First-principles data

compound  space group  case  method  remark  energy of formation [eV per atom]
Co4Ru5Nb3  Pmmm  -  optB86b-vdW  -  -0.13
HfTiAsSb  P3m1  P3m1 order with 38% unlike pairs  optB88-vdW  doubtful: it includes the strain energy of another functional's geometry  -0.74
CoAgCuCa2O2S2  I-4m2  -  GGA-PBEsol  -  -1.35
AlNb2Ti  P42/mmc  -  PET-OMat-S (machine-learned potential)  -  -0.18